DFT results

Calculations on Cd1 S2 Sn1 (R3m, #160) (-1.5% strain applied along the [11̄00] axis) with DFT (LDA) (remark: doubtful: the gap is so narrow that the bands may be inverted) yield a CBM effective mass of 0.34 m0.

With DFT-PBE, we obtain for ordered Hf₀.₅Zr₀.₂₅Ti₀.₂₅S₂ (P4̄2m, #111) (P = 7.5 GPa) a calculated band-gap energy of 0.6 eV.

Calculations on In2 N4 Sc1 Y1 (P2/m, #10) with DFT-PBEsol yield an E_form of -0.9 eV/atom.

Calculations on Al8P4Sb3As (R3m) (-4.5% biaxial strain in the (0001) plane) with PET-OMAD-S (machine-learned potential) yield an average volume per atom of 22 Å³/atom.